Simulation summary

DFT-PBEsol predicts that germanium-alloyed rutile TiO2 containing 1 Ge in place of Ti per 8 formula units ((110) film coherently strained to SnO2, space group P1) (remark: not checked against measurements; for one orientation of the dopants) has an energy of the strained cell relative to the stress-free cell of 322.3 meV per formula unit, an average in-plane normal stress (positive in tension) of 17.5 GPa, an in-plane strain ε_a imposed through the basal lattice constant (tensile > 0) of 4.22 % and an in-plane strain imposed via lattice parameter c (positive = tensile) of 9.37 %.
r2SCAN+rVV10 predicts that TiO2 in the rutile structure ((101) film strained by 50% of its lattice mismatch with SnO2, P1 phase) (remark: not checked against measurements; its symmetry isn't settled) has an energy of the strained cell relative to the stress-free cell of 33.2 meV per formula unit, an average in-plane normal stress (positive in tension) of 7.1 GPa, an in-plane strain ε_a imposed through the basal lattice constant (tensile > 0) of 1.78 % and an in-plane strain imposed via lattice parameter c (positive = tensile) of 4.24 %.
DFT (LDA) gives a cell of 16 MgO formula units in the NaCl structure with 1 Be substituting for Mg (film of Cm symmetry, (111) orientation, epitaxially clamped to NbN) (remark: not checked against measurements) an energy of the strained cell relative to the stress-free cell of 99.9 meV per formula unit, an average in-plane normal stress (positive in tension) of 16.0 GPa and an imposed biaxial strain (positive values are tensile) of 5.11 %.
DFT (LDA) predicts that perovskite-structured LaAlO3 (film orientation: (111), biaxial strain: -2%, SG: C2/m) (remark: not checked against measurements) has an energy of the strained cell relative to the stress-free cell of 62.3 meV per formula unit and an average in-plane normal stress (positive in tension) of -10.1 GPa.
DFT-PBEsol gives perovskite-structured BaSnO3 ((110) film, -2% epitaxial strain, Imma phase) (remark: not checked against measurements; functionals give different space groups) an energy of the strained cell relative to the stress-free cell of 51.1 meV per formula unit and an average in-plane normal stress (positive in tension) of -6.1 GPa.
DFT-PBEsol predicts that rutile TiO2 with 2 Al for Ti and 1 O vacancy in 8 formula units (lowest arrangement found, (110) film at -1% biaxial strain, space group Cm) (remark: not checked against measurements) has an energy of the strained cell relative to the stress-free cell of 9.6 meV per formula unit and an average in-plane normal stress (positive in tension) of -5.1 GPa.
DFT (LDA) predicts that TiO2 in the rutile structure (film orientation: (111), biaxial strain: 0%, SG: P42/mnm) (remark: not checked against measurements) has an energy of the strained cell relative to the stress-free cell of 0.0 meV per formula unit and an average in-plane normal stress (positive in tension) of 0.0 GPa.
DFT (LDA) gives perovskite BaZrO3 ((001) film at -3% biaxial strain, space group I4/mcm) (remark: not checked against measurements) an energy of the strained cell relative to the stress-free cell of 115.0 meV per formula unit and an average in-plane normal stress (positive in tension) of -9.5 GPa.
r2SCAN+rVV10 gives a cell of 16 MgO formula units in the NaCl structure with 4 Be substituting for Mg (single SQS, (001) film under +2% biaxial strain, space group P1) (remark: not checked against measurements) an energy of the strained cell relative to the stress-free cell of 11.4 meV per formula unit and an average in-plane normal stress (positive in tension) of 4.9 GPa.
r2SCAN+rVV10 gives perovskite-structured SrZrO3 ((110) epilayer, +2% equibiaxial strain, Pnma) (remark: not checked against measurements) an energy of the strained cell relative to the stress-free cell of 41.6 meV per formula unit and an average in-plane normal stress (positive in tension) of 5.0 GPa.
r2SCAN+rVV10 gives Ruddlesden-Popper-type Ba3Zr2O7 ((001) film at +2% biaxial strain, space group Cmcm) (remark: not checked against measurements) an energy of the strained cell relative to the stress-free cell of 128.3 meV per formula unit and an average in-plane normal stress (positive in tension) of 5.1 GPa.
r2SCAN+rVV10 predicts that TiO2 in the rutile structure ((111) film, 50% of the mismatch with RhO2 accommodated elastically, space group C2/m) (remark: not checked against measurements; its symmetry isn't settled) has an energy of the strained cell relative to the stress-free cell of 6.3 meV per formula unit, an average in-plane normal stress (positive in tension) of -2.3 GPa, an in-plane strain ε_a imposed through the basal lattice constant (tensile > 0) of -1.22 % and an in-plane strain imposed via lattice parameter c (positive = tensile) of 2.28 %.
r2SCAN+rVV10 predicts that (Al, H) co-doped rutile TiO2 (1 Ti-site Al and 1 interstitial H in 8 f.u.) (lowest-energy configuration found, (001) film under -2% biaxial strain, space group P1) (remark: not checked against measurements) has an energy of the strained cell relative to the stress-free cell of 28.0 meV per formula unit and an average in-plane normal stress (positive in tension) of -7.6 GPa.
r2SCAN+rVV10 predicts that perovskite-structured SrTiO3 (film orientation: (001), biaxial strain: -2%, SG: I4cm) (remark: not checked against measurements) has an energy of the strained cell relative to the stress-free cell of 40.1 meV per formula unit and an average in-plane normal stress (positive in tension) of -5.9 GPa.
DFT-PBEsol predicts that Ruddlesden-Popper Ba2TiO4 ((001) film at -2% biaxial strain, space group I4/mmm) (remark: not checked against measurements) has an energy of the strained cell relative to the stress-free cell of 58.5 meV per formula unit and an average in-plane normal stress (positive in tension) of -5.0 GPa.
r2SCAN+rVV10 predicts that TiO2 in the rutile structure ((101) film, 25% of the mismatch with RuO2 accommodated elastically, space group P21/c) (remark: not checked against measurements) has an energy of the strained cell relative to the stress-free cell of 1.0 meV per formula unit, an average in-plane normal stress (positive in tension) of -1.3 GPa, an in-plane strain ε_a imposed through the basal lattice constant (tensile > 0) of -0.64 % and an in-plane strain imposed via lattice parameter c (positive = tensile) of 1.32 %.
DFT-PBEsol predicts that a rutile TiO2 supercell (8 formula units) containing 1 oxygen vacancy and 2 Ga substituting for Ti (lowest-energy configuration found, (110) film under 0% biaxial strain, space group P1) (remark: not checked against measurements; for one orientation of the dopants) has an energy of the strained cell relative to the stress-free cell of 0.0 meV per formula unit and an average in-plane normal stress (positive in tension) of 0.0 GPa.
DFT (LDA) predicts that Ruddlesden-Popper-type Sr3Ti2O7 ((001) film clamped to the lattice of LaNiO3, space group Ccce) (remark: not checked against measurements) has an energy of the strained cell relative to the stress-free cell of 167.6 meV per formula unit, an average in-plane normal stress (positive in tension) of -7.0 GPa and an imposed biaxial strain (positive values are tensile) of -2.36 %.
DFT-PBEsol gives hafnium-alloyed rutile TiO2 containing 1 Hf in place of Ti per 8 formula units ((101) film coherently strained to MoO2, space group P1) (remark: not checked against measurements; for one orientation of the dopants) an energy of the strained cell relative to the stress-free cell of 52.9 meV per formula unit, an average in-plane normal stress (positive in tension) of 7.3 GPa, an in-plane strain ε_a imposed through the basal lattice constant (tensile > 0) of 4.63 % and an in-plane strain imposed via lattice parameter c (positive = tensile) of -6.83 %.
DFT (LDA) gives TiO2 in the rutile structure ((110) film strained 50% of the way to the lattice of WO2, space group Imma) (remark: not checked against measurements) an energy of the strained cell relative to the stress-free cell of 51.7 meV per formula unit, an average in-plane normal stress (positive in tension) of -1.3 GPa, an in-plane strain ε_a imposed through the basal lattice constant (tensile > 0) of 3.38 % and an in-plane strain imposed via lattice parameter c (positive = tensile) of -2.81 %.
r2SCAN+rVV10 gives a rutile TiO2 supercell (16 formula units) containing 1 oxygen vacancy and 2 Al substituting for Ti (lowest arrangement found, (110) film at -2% biaxial strain, space group Fmm2) (remark: not checked against measurements; the rutile cell can't hold a distortion that may lower it; for one orientation of the dopants) an energy of the strained cell relative to the stress-free cell of 42.5 meV per formula unit and an average in-plane normal stress (positive in tension) of -11.2 GPa.
DFT-PBEsol gives a rutile TiO2 supercell (8 formula units) containing 1 oxygen vacancy and 2 Y substituting for Ti (min-energy config. found, (001) film, +2% biaxial strain, SG Imm2) (remark: not checked against measurements) an energy of the strained cell relative to the stress-free cell of 19.3 meV per formula unit and an average in-plane normal stress (positive in tension) of 4.3 GPa.
DFT (LDA) predicts that perovskite-structured LaScO3 (film orientation: (111), biaxial strain: +2%, SG: P21/c) (remark: not checked against measurements) has an energy of the strained cell relative to the stress-free cell of 38.2 meV per formula unit and an average in-plane normal stress (positive in tension) of 4.9 GPa.
r2SCAN+rVV10 gives perovskite (SrTiO3)_4 containing 1 substitutional Hf at Ti positions ((001)-oriented film under 0% biaxial strain, space group P1) (remark: not checked against measurements; for one orientation of the dopants) an energy of the strained cell relative to the stress-free cell of 2.4 meV per formula unit and an average in-plane normal stress (positive in tension) of 1.1 GPa.
DFT (LDA) predicts that Ruddlesden-Popper-type Ba3Hf2O7 ((001) film at +2% biaxial strain, space group Cmcm) (remark: not checked against measurements; functionals give different space groups) has an energy of the strained cell relative to the stress-free cell of 140.3 meV per formula unit and an average in-plane normal stress (positive in tension) of 5.8 GPa.
DFT (LDA) gives a cell of 16 MgO formula units in the NaCl structure with 1 Be substituting for Mg ((111) epilayer, biaxial strain -2%, SG Cm) (remark: not checked against measurements) an energy of the strained cell relative to the stress-free cell of 15.7 meV per formula unit and an average in-plane normal stress (positive in tension) of -8.0 GPa.
DFT-PBEsol predicts that perovskite (SrTiO3)_4 containing 1 substitutional Zr at Ti positions ((001) film coherently strained to SrMoO3, space group P1) (remark: not checked against measurements; for one orientation of the dopants) has an energy of the strained cell relative to the stress-free cell of 2.6 meV per formula unit, an average in-plane normal stress (positive in tension) of 1.1 GPa and an imposed biaxial strain (positive values are tensile) of 0.10 %.
DFT-PBEsol gives perovskite-structured PbTiO3 ((001) film at +1% biaxial strain, space group Amm2) (remark: not checked against measurements) an energy of the strained cell relative to the stress-free cell of 37.1 meV per formula unit and an average in-plane normal stress (positive in tension) of 1.9 GPa.
DFT-PBEsol gives a rutile TiO2 supercell (8 formula units) containing 1 oxygen vacancy and 2 Sc substituting for Ti (fully strained (110) epilayer on SnO2, lowest-energy configuration sampled, SG Cm) (remark: not checked against measurements; for one orientation of the dopants) an energy of the strained cell relative to the stress-free cell of 141.2 meV per formula unit, an average in-plane normal stress (positive in tension) of 13.3 GPa, an in-plane strain ε_a imposed through the basal lattice constant (tensile > 0) of 2.64 % and an in-plane strain imposed via lattice parameter c (positive = tensile) of 5.53 %.
DFT-PBEsol predicts that TiO2 in the rutile structure ((110) film strained 25% of the way to the lattice of IrO2, space group Cmm2) (remark: not checked against measurements) has an energy of the strained cell relative to the stress-free cell of 11.2 meV per formula unit, an average in-plane normal stress (positive in tension) of 2.5 GPa, an in-plane strain ε_a imposed through the basal lattice constant (tensile > 0) of -0.66 % and an in-plane strain imposed via lattice parameter c (positive = tensile) of 1.83 %.
r2SCAN+rVV10 gives Ruddlesden-Popper-type Ca2TiO4 (Pbca (No. 61), (001) film strained biaxially by 0%) (remark: not checked against measurements) an energy of the strained cell relative to the stress-free cell of 0.6 meV per formula unit and an average in-plane normal stress (positive in tension) of 0.0 GPa.
r2SCAN+rVV10 gives perovskite CaHfO3 ((001) film at +3% biaxial strain, space group P21/m) (remark: not checked against measurements) an energy of the strained cell relative to the stress-free cell of 124.1 meV per formula unit and an average in-plane normal stress (positive in tension) of 10.1 GPa.